Computed values

monoclinic In$_{2}$Cu$_{2}$SeS$_{3}$ [C2], H$_{\mathrm{i}}$ | r2SCAN with HSE06 band edges (remark: further charges may be stable) | charge-state transition level (1−/1+) referenced to the VBM 1.07 eV | charge-state transition level (1−/1+) under the CBM 0.02 eV
monoclinic SrSeO$_{3}$ [P2$_{1}$/c], N$_{\mathrm{O}}$, site 4e at 0.35 -0.06 0.77 | HSE06 hybrid DFT | charge-state transition level (1−/0) referenced to the VBM 2.06 eV | charge-state transition level (1−/0) under the CBM 3.82 eV
monoclinic barium hafnium oxide BaHf$_{2}$O$_{5}$ [C2/m], Mn$_{\mathrm{Hf}}$, site 4i at 0.46 0 0.29 | HSE06 hybrid DFT (remark: further charges may be stable) | charge-state transition level (1+/2+) referenced to the VBM 0.13 eV | charge-state transition level (1+/2+) under the CBM 4.98 eV | charge-state transition level (0/1+) referenced to the VBM 0.45 eV | charge-state transition level (0/1+) under the CBM 4.66 eV | charge-state transition level (1−/0) referenced to the VBM 1.41 eV | charge-state transition level (1−/0) under the CBM 3.70 eV
orthorhombic cadmium beryllium oxide Cd$_{2}$BeO$_{3}$ [Cmc2$_{1}$], Al$_{\mathrm{Be}}$ | HSE06 hybrid DFT (remark: further charges may be stable) | charge-state transition level (0/1+) referenced to the VBM 2.12 eV | charge-state transition level (0/1+) under the CBM 0.03 eV
A-La$_{2}$O$_{3}$, Si$_{\mathrm{La}}$-Si$_{\mathrm{La}}$ pair | HSE06 hybrid DFT | charge-state transition level (2+/3+) referenced to the VBM 0.68 eV | charge-state transition level (2+/3+) under the CBM 4.63 eV | charge-state transition level (0/2+) referenced to the VBM 4.26 eV | charge-state transition level (0/2+) under the CBM 1.04 eV
triclinic C$_{19}$H$_{13}$BrO$_{3}$S [P$\bar{1}$], V$_{\mathrm{Br}}$ | HSE06 hybrid DFT | charge-state transition level (1−/0) referenced to the VBM 2.93 eV | charge-state transition level (1−/0) under the CBM 0.59 eV
orthorhombic perovskite TmLaO$_{3}$, H$_{\mathrm{i}}$ | HSE06 hybrid DFT (remark: further charges may be stable; 4f levels left out) | charge-state transition level (1−/1+) referenced to the VBM 3.79 eV | charge-state transition level (1−/1+) under the CBM 2.66 eV
tetragonal gold chloride AuCl [I4$_{1}$/amd], V$_{\mathrm{Cl}}$ | DD-RSH-CAM | charge-state transition level (0/1+) referenced to the VBM 0.44 eV | charge-state transition level (0/1+) under the CBM 2.59 eV | charge-state transition level (1−/0) referenced to the VBM 1.57 eV | charge-state transition level (1−/0) under the CBM 1.47 eV
kyanite-type Al$_{2}$GeO$_{5}$, N$_{\mathrm{O}}$, site 2i at 0.25 0.51 0.73 | r2SCAN with HSE06 band edges (remark: further charges may be stable) | charge-state transition level (1−/0) referenced to the VBM 3.12 eV | charge-state transition level (1−/0) under the CBM 2.92 eV
orthorhombic strontium scandium sulfide SrSc$_{2}$S$_{4}$ [Pnma], Sc$_{\mathrm{i}}$ | HSE06 hybrid DFT (remark: further charges may be stable) | charge-state transition level (2+/3+) referenced to the VBM 1.50 eV | charge-state transition level (2+/3+) under the CBM 0.83 eV | charge-state transition level (1+/2+) referenced to the VBM 2.20 eV | charge-state transition level (1+/2+) under the CBM 0.13 eV
4H-SiC [P6$_{3}$mc], Al$_{\mathrm{Si}}$-O$_{\mathrm{i}}$ pair | HSE06 hybrid DFT | charge-state transition level (0/1+) referenced to the VBM 0.32 eV | charge-state transition level (0/1+) under the CBM 2.82 eV | charge-state transition level (1−/0) referenced to the VBM 1.43 eV | charge-state transition level (1−/0) under the CBM 1.71 eV | charge-state transition level (3−/1−) referenced to the VBM 2.93 eV | charge-state transition level (3−/1−) under the CBM 0.21 eV
orthorhombic InAsS$_{3}$ [Cmc2$_{1}$], Gd$_{\mathrm{In}}$ | r2SCAN+rVV10 with HSE06 band edges (remark: 4f levels left out) | charge-state transition level (2−/0) referenced to the VBM 1.42 eV | charge-state transition level (2−/0) under the CBM 0.08 eV